First-principles data

Within r2SCAN+rVV10, a sheet of Ge<sub>2</sub>Bi<sub>2</sub>Se<sub>5</sub> (space group P-3m1, No. 164) (1 layer) is found to have an enthalpy of formation of -0.28 eV/atom.

CrAlF<sub>6</sub> (space group R-3, No. 148) was studied in r2SCAN+rVV10 (remark: doubtful), where its hole effective mass m<sub>h</sub>* harmonically averaged over directions equals 4.856 m_e.

Within HSE, Ta substituting for Nb in Sr2NbN3 (space group C2/c) (1 in 4) is found to have a length of lattice vector a of 6.019 angstrom, a b-axis lattice constant of 11.23 angstrom, a c lattice constant of 12.56 angstrom, a mean dopant-site bond length (CN = 4) of 1.940 angstrom and a relative change in volume per atom of 0.215 %.

TaVSi(100) surface (space group P4/nmm, No. 129) (15.8 Å film) was studied in HSE, where its electron work function equals 4.32 eV.